Relaxed structures from a DFT study of Pb on Ga's site in GaAl3P4 (P-43m)

They can include metastable forms and reference structures, such as a clean host or a free molecule. Learned potentials proposed many of the starting structures, and made any amorphous part.

A periodic cell (Al18Ga5P24Pb, charge +1), relaxed in r2SCAN:
48
Lattice="-5.4726 -5.4726 5.4726 -5.4726 5.4726 5.4726 -5.4726 0 -10.9453" pbc="T T T"
P -6.822 1.354 -6.85
Al -8.16 -2.69 -5.488
Ga -5.457 -0.002 -5.477
Al -8.16 2.696 -5.448
P -6.823 -1.346 -4.098
P -9.574 1.365 -4.108
P -9.455 -3.99 -3.988
Al -13.635 0.025 -2.776
Al -2.784 -0.023 -2.786
Al -10.955 -2.688 -2.693
Al -8.204 0.007 -2.735
Al -10.915 2.695 -2.693
Al -5.472 2.736 -2.736
P -6.827 -4.089 -1.355
P -4.11 -1.37 -1.375
P -9.567 -1.346 -1.354
P -6.842 1.379 -1.379
P -9.568 4.103 -1.367
P -12.309 1.352 -1.346
Al -8.208 -2.729 -0.002
Ga -10.929 0.002 0.022
Ga -5.486 0.001 -0.031
Al -8.207 2.729 -0.003
P -9.587 -4.089 1.35
P -6.848 -1.345 1.348
P -4.108 1.349 1.34
P -12.303 -1.367 1.369
P -9.573 1.378 1.372
P -6.846 4.102 1.361
P -1.489 -1.49 1.489
Al -5.46 -2.688 2.686
Al -8.211 0.007 2.729
Al -10.943 2.736 2.729
Al -5.498 2.694 2.687
Al -13.631 -0.022 2.78
Al -2.78 0.025 2.77
P -6.963 -3.988 3.98
P -4.117 -1.373 4.116
P -9.592 -1.347 4.092
P -6.841 1.366 4.101
Al -8.253 2.696 5.443
Al -8.258 -2.691 5.484
Ga -10.957 -0.002 5.471
Ga -5.471 0.009 5.469
Pb -5.471 5.466 5.465
P -6.826 -1.373 6.823
P -9.593 1.354 6.845
P -9.45 -1.493 9.448

A periodic cell (Al18Ga5P24Pb, charge -1), relaxed in r2SCAN:
48
Lattice="-5.4726 -5.4726 5.4726 -5.4726 5.4726 5.4726 -5.4726 0 -10.9453" pbc="T T T"
P -6.805 1.326 -6.868
Al -8.166 -2.677 -5.458
Ga -5.439 -0.002 -5.511
Al -8.152 2.676 -5.491
P -6.796 -1.322 -4.111
P -9.573 1.376 -4.108
P -9.368 -3.878 -3.885
Al -13.633 -0.014 -2.767
Al -2.78 0.021 -2.787
Al -10.938 -2.679 -2.692
Al -5.475 -2.73 -2.735
Al -8.211 0.004 -2.748
Al -10.958 2.681 -2.687
P -4.089 -1.38 -1.389
P -6.841 1.373 -1.39
P -9.556 4.084 -1.38
P -6.816 -4.084 -1.322
P -9.583 -1.315 -1.335
P -12.324 1.341 -1.319
Ga -5.465 -0.005 -0.057
Al -8.21 -2.707 -0.002
Pb -16.392 -0.011 -0.017
Ga -10.954 0.003 0.048
Al -8.208 2.722 -0.001
P -9.6 -4.084 1.321
P -6.839 -1.317 1.334
P -4.101 1.333 1.311
P -12.331 -1.374 1.382
P -9.579 1.375 1.386
P -6.858 4.09 1.375
Al -10.947 -2.73 2.73
Al -5.487 -2.683 2.692
Al -8.21 0.005 2.744
Al -5.464 2.675 2.675
Al -13.638 0.023 2.787
Al -2.777 -0.012 2.754
P -7.049 -3.89 3.898
P -3.88 3.853 3.871
P -4.125 -1.364 4.121
P -9.62 -1.326 4.106
P -6.843 1.374 4.102
Al -8.254 -2.681 5.46
Ga -10.97 0.001 5.505
Ga -5.467 0.009 5.465
Al -8.26 2.68 5.485
P -6.811 -1.36 6.809
P -9.608 1.331 6.867
P -7.038 3.884 7.037

A periodic cell (Al18Ga5P24Pb, atomic moments summing to 0.5 μB), relaxed in r2SCAN:
48
Lattice="-5.4726 -5.4726 5.4726 -5.4726 5.4726 5.4726 -5.4726 0 -10.9453" pbc="T T T"
P -6.816 1.34 -6.861
Al -8.163 -2.686 -5.476
Ga -5.45 -0.002 -5.496
Al -8.155 2.688 -5.468
P -6.811 -1.334 -4.106
P -9.573 1.372 -4.108
P -9.423 -3.942 -3.948
P -12.47 3.929 -3.944
Al -13.634 0.009 -2.767
Al -2.779 0 -2.784
Al -10.949 -2.683 -2.694
Al -5.476 -2.734 -2.738
Al -8.208 0.005 -2.742
Al -10.933 2.687 -2.687
P -4.099 -1.375 -1.383
P -6.84 1.377 -1.387
P -9.56 4.094 -1.372
P -6.825 -4.088 -1.34
P -9.576 -1.33 -1.345
P -12.312 1.345 -1.331
Al -8.209 -2.716 -0.003
Ga -10.941 0.001 0.039
Ga -5.474 0 -0.046
Al -8.207 2.723 -0.001
P -9.592 -4.089 1.334
P -6.841 -1.329 1.339
P -4.103 1.343 1.325
P -12.316 -1.373 1.379
P -9.576 1.377 1.382
P -6.853 4.096 1.367
Al -10.94 -2.734 2.733
Al -5.47 -2.683 2.688
Al -8.208 0.006 2.737
Al -5.483 2.684 2.68
Al -13.638 0 2.779
Al -2.777 0.007 2.759
P -6.998 -3.939 3.942
P -3.934 3.921 3.929
P -4.12 -1.367 4.119
P -9.604 -1.334 4.1
P -6.842 1.372 4.104
Al -8.253 -2.685 5.472
Ga -10.966 -0.001 5.489
Ga -5.469 0.012 5.468
Al -8.258 2.688 5.465
Pb -5.465 5.457 5.459
P -6.82 -1.364 6.816
P -9.601 1.341 6.857

A periodic cell (Al18Ga5P24Pb, charge -1), relaxed in r2SCAN with forces of up to 0.17 eV/Å left:
48
Lattice="-5.4726 -5.4726 5.4726 -5.4726 5.4726 5.4726 -5.4726 0 -10.9453" pbc="T T T"
P -6.798 1.276 -6.882
Al -8.179 -2.716 -5.472
Ga -5.439 -0.053 -5.528
Al -8.14 2.625 -5.508
P -4.139 1.35 -4.167
P -6.806 -1.363 -4.128
P -9.58 1.344 -4.133
P -9.397 -3.917 -3.899
Al -8.221 -0.03 -2.771
Al -2.786 -0.009 -2.802
Al -5.489 2.71 -2.766
Al -10.957 -2.712 -2.709
Al -10.964 2.667 -2.726
P -4.095 -1.43 -1.425
P -9.593 -1.343 -1.355
P -12.339 1.319 -1.358
P -6.849 1.331 -1.41
P -9.552 4.041 -1.398
Ga -5.465 -0.058 -0.093
Al -8.228 -2.746 -0.024
Ga -10.958 -0.016 0.015
Al -8.202 2.689 -0.018
P -6.855 -1.353 1.305
P -4.116 1.28 1.277
P -12.338 -1.396 1.353
P -9.582 1.343 1.361
P -6.856 4.067 1.356
Al -5.474 2.624 2.635
Al -5.508 -2.716 2.671
Al -8.22 -0.031 2.721
Al -2.759 -0.044 2.708
Al -10.961 2.698 2.713
Al -13.649 -0.01 2.767
P -3.8 3.722 3.761
P -7.056 -3.932 3.905
P -9.631 -1.36 4.082
P -4.112 -1.407 4.077
P -6.847 1.339 4.074
P -12.298 1.351 4.133
Al -8.268 -2.715 5.45
Ga -5.451 -0.025 5.419
Ga -10.964 -0.024 5.485
Al -8.246 2.664 5.462
P -6.795 -1.388 6.764
P -9.601 1.314 6.852
P -6.968 3.925 6.938
Al -8.149 -0.053 8.133
Pb -10.818 -0.052 10.816

A periodic cell (Al36Ga11P48Pb, charge +1), relaxed in r2SCAN:
96
Lattice="5.4726 10.9453 5.4726 5.4726 5.4726 -10.9453 -5.4726 10.9453 -5.4726" pbc="T T T"
Al 0.023 13.64 -13.635
P 1.368 15.049 -12.305
Al 2.689 8.259 -10.927
Ga 0.001 10.951 -10.945
Al -2.735 13.684 -10.936
Al 2.741 13.679 -10.936
Ga -0.002 16.419 -10.936
Al 2.734 19.154 -10.933
P 4.108 9.579 -9.579
P 1.371 12.312 -9.576
P -1.369 15.048 -9.573
P 4.105 15.052 -9.577
P 1.368 17.785 -9.573
P 4.102 20.528 -9.577
Al -2.688 10.961 -8.252
Al 2.692 5.488 -8.16
Al 0.008 8.212 -8.207
Al 5.456 8.258 -8.157
Al 2.736 10.946 -8.206
Al 0.007 13.682 -8.213
Al 5.464 13.677 -8.212
Al 2.734 16.412 -8.21
Al 5.462 19.153 -8.213
Al 2.73 21.882 -8.207
P 6.821 20.539 -6.856
P 4.102 6.844 -6.84
P 1.373 9.576 -6.842
P 6.848 9.598 -6.817
P -1.367 12.317 -6.843
P 4.1 12.315 -6.843
P 1.371 15.043 -6.846
P 6.832 15.049 -6.842
P 4.101 17.786 -6.849
P 1.364 20.52 -6.84
P 4.088 23.252 -6.831
Ga 0 5.478 -5.472
Al 2.733 8.209 -5.465
Ga 0.009 10.946 -5.475
Ga 5.457 10.948 -5.46
Al 8.161 13.639 -5.492
Al -2.686 13.73 -5.489
Al 2.736 13.68 -5.473
Ga 0.012 16.421 -5.488
Ga 5.465 16.421 -5.473
Al 2.739 19.154 -5.483
Al -2.69 8.168 -5.449
P 1.369 6.84 -4.102
P -1.359 9.577 -4.104
P 4.099 9.571 -4.102
P 1.372 12.313 -4.105
P 6.825 12.306 -4.09
P 4.105 15.048 -4.108
P -1.345 15.07 -4.098
P 1.382 17.779 -4.119
P 6.845 17.786 -4.104
P 4.124 20.511 -4.121
P -3.978 12.434 -3.977
P 9.464 14.937 -3.991
Al 0.018 2.787 -2.783
Al -0.021 19.111 -2.783
Al -2.733 5.475 -2.732
Al 2.739 5.474 -2.736
Al 0.009 8.206 -2.731
Al 5.471 8.207 -2.736
Al -2.689 10.917 -2.688
Al 2.734 10.94 -2.739
Al 0.012 13.681 -2.738
Al 5.461 13.682 -2.733
Al 2.737 16.409 -2.742
P 1.481 20.409 -1.481
P 1.367 4.107 -1.365
P -1.372 6.848 -1.371
P 4.102 6.843 -1.372
P 1.369 9.58 -1.367
P -1.359 12.328 -1.359
P 4.096 12.313 -1.372
P 1.368 15.055 -1.37
P -1.372 17.788 -1.371
P 4.113 17.779 -1.384
P 6.824 15.038 -1.349
Pb -0.002 0.019 -0.002
Ga 0 5.483 0
Al 2.733 8.204 -0.007
Ga -0.002 10.943 -0.002
Ga 5.472 10.949 -0.008
Al 2.733 13.681 -0.01
Ga -0.001 16.415 0
P 4.09 15.068 1.349
P 1.37 6.846 1.37
P 4.104 9.577 1.36
P 1.356 12.323 1.356
P 6.84 12.313 1.373
P 1.37 17.787 1.37
Al 2.733 5.474 2.733
Al 2.688 10.915 2.688
P 3.974 12.438 3.974

A periodic cell (Al36Ga11P48Pb, charge -1), relaxed in r2SCAN:
96
Lattice="5.4726 10.9453 5.4726 5.4726 5.4726 -10.9453 -5.4726 10.9453 -5.4726" pbc="T T T"
P 1.56 18.016 -14.856
P 1.368 15.052 -12.326
P 4.13 17.788 -12.286
Al 2.731 13.68 -10.952
Ga -0.006 16.412 -10.949
Al 2.738 19.157 -10.94
P 4.102 9.586 -9.58
P 1.375 12.309 -9.585
P -1.368 15.038 -9.576
P 4.109 15.035 -9.584
P 1.372 17.78 -9.581
P 4.107 20.526 -9.575
Al 5.477 8.266 -8.166
Al 2.735 10.941 -8.21
Al 0.004 13.661 -8.219
Al 5.472 13.668 -8.206
Al 2.745 16.405 -8.224
Al -0.002 19.141 -8.21
Al 5.477 19.148 -8.216
Al 2.732 21.877 -8.196
Al 5.449 24.58 -8.159
P 4.103 6.845 -6.852
P 1.387 15.022 -6.872
P 4.105 17.779 -6.855
P 6.833 20.536 -6.859
P 1.369 9.567 -6.843
P 6.838 9.61 -6.8
P -1.379 12.319 -6.845
P 4.101 12.303 -6.838
P 6.841 15.039 -6.845
P 1.364 20.505 -6.838
P 4.099 23.221 -6.804
Al 2.728 8.19 -5.471
Ga -0.003 10.943 -5.48
Al 8.144 13.622 -5.456
Al -2.693 13.737 -5.467
Al 2.737 13.666 -5.475
Ga 0.04 16.398 -5.505
Ga 5.476 16.412 -5.474
Al 2.754 19.151 -5.473
Al 8.186 19.184 -5.483
Ga 5.488 21.874 -5.481
Al 2.733 24.612 -5.471
Ga 5.444 10.929 -5.434
P 1.393 17.745 -4.152
P 1.363 6.838 -4.099
P -1.38 9.582 -4.11
P 4.077 9.551 -4.091
P 1.366 12.308 -4.099
P 6.799 12.273 -4.079
P 4.109 15.033 -4.111
P -1.326 15.084 -4.109
P 6.85 17.785 -4.111
P 4.15 20.512 -4.135
P 9.323 14.827 -3.873
Al 0.019 19.093 -2.804
Al 2.794 21.88 -2.799
Al 2.737 5.469 -2.74
Al -0.008 8.208 -2.745
Al 2.726 10.932 -2.729
Al -2.704 10.965 -2.704
Al 0.003 13.683 -2.735
Al 5.474 13.679 -2.721
Al -2.731 16.411 -2.731
Al 2.75 16.406 -2.744
Al 8.15 16.408 -2.682
Al 5.476 19.14 -2.742
P 1.61 20.291 -1.632
P 1.37 4.112 -1.372
P -1.379 6.846 -1.38
P 4.11 6.829 -1.374
P 1.362 9.562 -1.368
P 4.095 12.306 -1.369
P 1.37 15.055 -1.371
P 4.147 17.744 -1.377
P -1.371 17.799 -1.373
P 6.816 15.039 -1.327
Ga -0.002 5.479 -0.005
Al 2.742 8.196 -0.005
Ga 0.006 10.937 0.004
Ga 5.473 10.938 0.003
Al 2.733 13.679 -0.002
Ga 0.001 16.427 0.001
Ga 5.47 16.399 0.014
Al 2.791 19.104 -0.027
Pb 0.05 21.795 0.038
P 1.355 12.306 1.347
P 1.375 6.837 1.371
P 4.102 9.565 1.367
P 6.837 12.312 1.376
P 4.089 15.063 1.358
P 1.369 17.807 1.367
Al 2.713 10.943 2.711
Al 5.463 13.712 2.713
Al 2.73 16.416 2.728
P 3.959 12.461 3.958

A periodic cell (Al36Ga11P48Pb, atomic moments summing to 0.5 μB), relaxed in r2SCAN:
96
Lattice="5.4726 10.9453 5.4726 5.4726 5.4726 -10.9453 -5.4726 10.9453 -5.4726" pbc="T T T"
P 1.525 17.957 -14.889
Al 2.77 16.413 -13.638
P 4.098 12.315 -12.317
P 1.361 15.047 -12.311
P 4.117 17.793 -12.294
P 4.097 23.268 -12.316
Al 2.694 8.248 -10.941
Ga 0.004 10.945 -10.95
Ga 5.468 10.948 -10.941
Al 2.732 13.676 -10.943
Ga -0.005 16.422 -10.944
Ga 5.469 16.412 -10.945
Al 2.731 19.154 -10.937
Ga 5.469 21.893 -10.945
P 4.099 9.575 -9.573
P 1.369 12.31 -9.577
P 6.841 12.314 -9.571
P -1.369 15.046 -9.578
P 4.103 15.041 -9.581
P 1.368 17.785 -9.57
P 6.819 17.785 -9.595
P 4.1 20.524 -9.574
P 6.84 23.267 -9.575
Al 5.465 8.254 -8.16
Al 2.732 10.943 -8.206
Al 8.206 10.94 -8.204
Al 0 13.673 -8.216
Al 5.465 13.675 -8.205
Al 2.739 16.408 -8.213
Al 8.167 16.408 -8.245
Al 5.468 19.152 -8.211
Al 2.728 21.882 -8.202
Al 8.202 21.889 -8.206
Al 5.466 24.577 -8.157
P 1.373 15.033 -6.859
P 6.821 20.54 -6.85
P 4.091 6.845 -6.843
P 1.366 9.571 -6.842
P 6.835 9.603 -6.806
P -1.374 12.314 -6.845
P 4.096 12.31 -6.838
P 6.836 15.044 -6.84
P 4.102 17.784 -6.848
P 1.364 20.514 -6.837
P 4.085 23.237 -6.812
Al 2.731 2.732 -5.465
Ga -0.005 5.466 -5.461
Al 2.722 8.2 -5.464
Ga 0.001 10.944 -5.472
Al 8.151 13.631 -5.466
Al -2.692 13.729 -5.474
Al 2.733 13.678 -5.473
Ga 0.019 16.41 -5.498
Ga 5.47 16.417 -5.47
Al 2.744 19.153 -5.476
Ga 5.446 10.94 -5.446
P 1.363 6.835 -4.095
P -1.376 9.577 -4.106
P 4.083 9.562 -4.095
P 1.369 12.314 -4.099
P 6.804 12.289 -4.083
P 4.103 15.043 -4.105
P -1.339 15.078 -4.103
P 1.384 17.758 -4.139
P 6.844 17.785 -4.1
P 4.139 20.513 -4.132
P 9.395 14.882 -3.929
Al 0 2.778 -2.776
Al 0.003 19.099 -2.79
Al 2.789 21.886 -2.79
Al 2.735 5.466 -2.736
Al -0.003 8.207 -2.736
Al 5.466 8.204 -2.734
Al 2.725 10.934 -2.729
Al 0.003 13.683 -2.734
Al 5.466 13.683 -2.724
Al 2.739 16.411 -2.74
Al 8.153 16.413 -2.682
Al 5.472 19.148 -2.736
P 1.542 20.353 -1.551
P 1.364 4.105 -1.366
P 4.1 6.837 -1.373
P 1.362 9.567 -1.363
P 4.09 12.313 -1.37
P 1.368 15.053 -1.368
P 4.131 17.758 -1.377
P 6.814 15.04 -1.331
Al 2.736 8.201 0
Ga 5.468 10.944 -0.003
Al 2.729 13.68 0.001
Al 2.783 19.105 -0.004
Pb 0.005 21.866 0.006
P 4.103 9.572 1.37
P 6.838 12.31 1.374
P 4.086 15.07 1.355
P 3.949 12.469 3.95

A periodic cell (Al18Ga5P24Pb, charge +1), relaxed in HSE06 with forces of up to 0.12 eV/Å left:
48
Lattice="-5.4726 -5.4726 5.4726 -5.4726 5.4726 5.4726 -5.4726 0 -10.9453" pbc="T T T"
P -6.826 1.356 -6.853
Al -8.163 -2.693 -5.487
Ga -5.458 -0.001 -5.481
Al -8.165 2.698 -5.451
P -6.822 -1.35 -4.101
P -9.576 1.369 -4.108
P -9.47 -4.003 -4.005
Al -13.64 0.023 -2.771
Al -2.776 -0.018 -2.784
Al -10.954 -2.693 -2.697
Al -8.204 0.007 -2.74
Al -10.922 2.697 -2.697
P -6.833 -4.091 -1.357
P -4.103 -1.369 -1.378
P -9.567 -1.347 -1.358
P -6.844 1.378 -1.381
P -9.57 4.098 -1.37
P -12.311 1.353 -1.347
Al -8.208 -2.728 -0.003
Ga -10.932 0 0.023
Ga -5.483 0 -0.031
Al -8.207 2.729 -0.002
P -4.104 1.353 1.341
P -9.584 -4.092 1.351
P -12.312 -1.369 1.372
P -6.849 -1.345 1.35
P -9.572 1.378 1.374
P -6.844 4.1 1.364
Al -10.945 -2.736 2.734
Al -5.463 -2.691 2.69
Al -8.211 0.008 2.734
Al -10.943 2.736 2.733
Al -5.494 2.696 2.691
Al -13.639 -0.019 2.777
Al -2.775 0.023 2.764
P -6.944 -4.003 3.998
P -3.996 3.996 3.995
P -9.591 -1.351 4.095
P -4.113 -1.374 4.11
P -6.84 1.37 4.104
Al -8.252 2.699 5.447
Al -8.25 -2.692 5.482
Ga -10.956 0 5.471
Ga -5.47 0.005 5.468
Pb -5.47 5.47 5.468
P -6.828 -1.371 6.828
P -9.59 1.356 6.848
P -6.945 3.998 6.943

A periodic cell (Al18Ga5P24Pb, charge -1), relaxed in HSE06:
48
Lattice="-5.4726 -5.4726 5.4726 -5.4726 5.4726 5.4726 -5.4726 0 -10.9453" pbc="T T T"
P -6.811 1.326 -6.867
Al -8.168 -2.685 -5.463
Ga -5.439 -0.002 -5.516
Al -8.155 2.679 -5.489
P -6.801 -1.322 -4.119
P -9.572 1.374 -4.107
P -9.378 -3.882 -3.893
P -12.499 3.889 -3.914
Al -13.637 -0.011 -2.758
Al -2.776 0.024 -2.781
Al -10.944 -2.681 -2.695
Al -5.488 -2.729 -2.734
Al -8.213 0.001 -2.748
Al -10.953 2.682 -2.687
P -4.089 -1.386 -1.396
P -6.841 1.379 -1.401
P -9.55 4.083 -1.381
P -6.824 -4.087 -1.32
P -9.59 -1.315 -1.336
P -12.311 1.337 -1.316
Ga -5.464 -0.003 -0.067
Al -8.211 -2.701 -0.002
Pb -16.39 -0.009 -0.017
Al -8.207 2.718 -0.002
Ga -10.949 0.003 0.061
P -9.594 -4.088 1.317
P -6.828 -1.318 1.331
P -4.107 1.334 1.31
P -12.329 -1.38 1.389
P -9.576 1.382 1.398
P -6.866 4.087 1.377
Al -10.934 -2.729 2.728
Al -5.48 -2.685 2.694
Al -8.206 -0.001 2.743
Al -2.775 -0.012 2.746
Al -5.467 2.677 2.678
Al -13.642 0.025 2.78
P -7.038 -3.893 3.905
P -3.889 3.858 3.878
P -4.12 -1.359 4.121
P -9.617 -1.324 4.113
P -6.849 1.374 4.101
Al -8.251 -2.684 5.462
Ga -10.976 -0.001 5.509
Ga -5.469 0.01 5.464
Al -8.259 2.684 5.487
P -6.817 -1.354 6.812
P -9.606 1.328 6.864

A periodic cell (Al18Ga5P24Pb, net moment 1 μB), relaxed in HSE06 with forces of up to 0.10 eV/Å left:
48
Lattice="-5.4726 -5.4726 5.4726 -5.4726 5.4726 5.4726 -5.4726 0 -10.9453" pbc="T T T"
P -6.815 1.338 -6.863
Al -8.165 -2.688 -5.476
Ga -5.449 -0.002 -5.497
Al -8.158 2.683 -5.47
P -6.811 -1.335 -4.108
P -9.577 1.368 -4.109
P -9.418 -3.937 -3.942
Al -13.637 0.005 -2.769
Al -2.779 -0.002 -2.787
Al -10.949 -2.684 -2.696
Al -5.477 -2.735 -2.74
Al -8.211 0.003 -2.745
Al -10.937 2.681 -2.687
P -4.099 -1.377 -1.386
P -6.843 1.374 -1.389
P -9.563 4.091 -1.375
P -6.826 -4.09 -1.342
P -9.578 -1.331 -1.345
P -12.315 1.34 -1.33
Al -8.209 -2.719 -0.004
Ga -10.943 0 0.041
Ga -5.475 -0.002 -0.049
Al -8.21 2.721 -0.004
P -9.593 -4.089 1.333
P -6.843 -1.33 1.336
P -4.104 1.339 1.322
P -12.319 -1.376 1.377
P -9.577 1.376 1.381
P -6.855 4.092 1.365
Al -10.944 -2.736 2.732
Al -5.473 -2.685 2.686
Al -8.21 0.003 2.735
Al -5.483 2.681 2.678
Al -13.64 -0.001 2.777
Al -2.78 0.004 2.758
P -6.999 -3.943 3.941
P -3.936 3.918 3.927
P -4.123 -1.37 4.118
P -9.609 -1.336 4.098
P -6.844 1.368 4.1
Al -8.256 -2.688 5.468
Ga -10.967 -0.002 5.489
Ga -5.472 0.007 5.466
Al -8.259 2.684 5.463
Pb -5.468 5.452 5.462
P -6.823 -1.368 6.815
P -9.603 1.339 6.855
P -7.002 3.925 7.003

A periodic cell (Al18Ga5P24Pb, charge +1), relaxed in DD-RSH-CAM:
48
Lattice="-5.4726 -5.4726 5.4726 -5.4726 5.4726 5.4726 -5.4726 0 -10.9453" pbc="T T T"
P -6.828 1.36 -6.853
Al -8.162 -2.692 -5.487
Ga -5.459 -0.002 -5.477
Al -8.164 2.699 -5.449
P -6.828 -1.352 -4.094
P -9.571 1.37 -4.104
P -9.463 -3.996 -3.995
Al -13.639 0.024 -2.775
Al -2.78 -0.02 -2.784
Al -10.955 -2.691 -2.695
Al -8.204 0.008 -2.736
Al -10.918 2.697 -2.697
Al -5.473 2.736 -2.737
P -6.833 -4.087 -1.361
P -9.562 -1.352 -1.361
P -4.103 -1.373 -1.38
P -12.315 1.357 -1.353
P -6.846 1.381 -1.38
P -9.566 4.097 -1.372
Al -8.207 -2.729 -0.003
Ga -10.931 0.001 0.018
Ga -5.483 0 -0.027
Al -8.208 2.729 -0.003
P -4.101 1.357 1.347
P -9.582 -4.087 1.355
P -12.31 -1.372 1.373
P -6.852 -1.351 1.354
P -9.57 1.38 1.375
P -6.849 4.099 1.365
Al -5.461 -2.691 2.689
Al -8.211 0.008 2.73
Al -10.942 2.736 2.73
Al -5.498 2.697 2.69
Al -13.635 -0.02 2.778
Al -2.776 0.024 2.768
P -6.953 -3.995 3.989
P -9.587 -1.353 4.087
P -4.111 -1.378 4.109
P -6.844 1.37 4.098
Al -8.25 2.699 5.445
Al -8.254 -2.692 5.482
Ga -10.955 -0.002 5.469
Ga -5.47 0.007 5.468
Pb -5.47 5.469 5.467
P -6.831 -1.376 6.829
P -9.587 1.36 6.848
P -6.952 3.991 6.952
P -9.46 -1.483 9.459

A periodic cell (Al18Ga5P24Pb, charge -1), relaxed in DD-RSH-CAM:
48
Lattice="-5.4726 -5.4726 5.4726 -5.4726 5.4726 5.4726 -5.4726 0 -10.9453" pbc="T T T"
P -6.816 1.33 -6.867
Al -8.171 -2.688 -5.465
Ga -5.44 -0.001 -5.515
Al -8.158 2.681 -5.486
P -6.806 -1.326 -4.119
P -9.57 1.375 -4.104
P -9.386 -3.889 -3.899
P -12.493 3.896 -3.92
Al -13.639 -0.007 -2.756
Al -2.773 0.023 -2.778
Al -10.948 -2.684 -2.698
Al -5.489 -2.728 -2.735
Al -8.213 0 -2.748
Al -10.951 2.686 -2.69
P -4.087 -1.388 -1.397
P -6.842 1.38 -1.403
P -9.548 4.081 -1.382
P -6.829 -4.085 -1.325
P -9.589 -1.32 -1.341
P -12.312 1.342 -1.32
Ga -5.464 -0.003 -0.065
Al -8.21 -2.7 -0.002
Pb -16.387 -0.013 -0.02
Al -8.207 2.717 -0.002
Ga -10.948 0.003 0.059
P -9.589 -4.086 1.321
P -6.829 -1.322 1.337
P -4.107 1.339 1.315
P -12.331 -1.382 1.391
P -9.574 1.384 1.401
P -6.868 4.086 1.378
Al -10.933 -2.729 2.728
Al -5.478 -2.688 2.698
Al -8.206 -0.001 2.742
Al -2.772 -0.009 2.743
Al -5.471 2.68 2.68
Al -13.645 0.024 2.777
P -7.032 -3.899 3.913
P -3.89 3.86 3.88
P -4.116 -1.36 4.116
P -9.613 -1.328 4.112
P -6.852 1.376 4.099
Al -8.249 -2.687 5.465
Ga -10.976 0 5.507
Ga -5.47 0.009 5.465
Al -8.256 2.687 5.486
P -6.822 -1.354 6.817
P -9.602 1.332 6.865

A periodic cell (Al18Ga5P24Pb, net moment 1 μB), relaxed in DD-RSH-CAM with forces of up to 0.12 eV/Å left:
48
Lattice="-5.4726 -5.4726 5.4726 -5.4726 5.4726 5.4726 -5.4726 0 -10.9453" pbc="T T T"
P -6.821 1.342 -6.864
Al -8.169 -2.692 -5.476
Ga -5.45 -0.003 -5.497
Al -8.163 2.687 -5.473
P -6.816 -1.342 -4.107
P -9.573 1.372 -4.106
P -9.428 -3.951 -3.955
Al -13.642 0.004 -2.766
Al -2.776 0 -2.784
Al -10.947 -2.692 -2.7
Al -5.477 -2.734 -2.74
Al -8.209 0.003 -2.745
Al -10.942 2.687 -2.694
P -4.094 -1.381 -1.388
P -9.576 -1.337 -1.353
P -6.846 1.379 -1.391
P -9.562 4.086 -1.38
P -6.83 -4.086 -1.344
P -12.318 1.345 -1.336
Al -8.211 -2.717 -0.004
Ga -10.944 -0.003 0.037
Ga -5.476 -0.004 -0.047
Al -8.209 2.725 -0.003
P -9.589 -4.087 1.338
P -6.844 -1.338 1.344
P -4.102 1.343 1.327
P -12.327 -1.378 1.379
P -9.574 1.379 1.383
P -6.855 4.089 1.371
Al -10.945 -2.733 2.73
Al -5.473 -2.692 2.692
Al -8.21 0.004 2.736
Al -5.479 2.686 2.684
Al -13.643 0.002 2.777
Al -2.775 0.003 2.755
P -6.992 -3.952 3.949
P -3.948 3.931 3.94
P -4.117 -1.371 4.112
P -9.6 -1.345 4.097
P -6.846 1.372 4.098
Al -8.249 -2.693 5.469
Ga -10.966 -0.004 5.485
Ga -5.471 0.005 5.466
Al -8.256 2.687 5.465
Pb -5.467 5.463 5.467
P -6.826 -1.369 6.822
P -9.599 1.342 6.856
P -6.994 3.935 6.99
